DFT results

compound	space group	theory	remark	result
AlSc2N3	P-3m1	PET-OMat-S+D3(BJ) (machine-learned potential)	without LO-TO splitting	highest zone-center phonon 707 cm⁻¹
NaCuCl2	P3m1	MACE-MPA-0 (machine-learned potential)	-	formation energy -1.13 eV per atom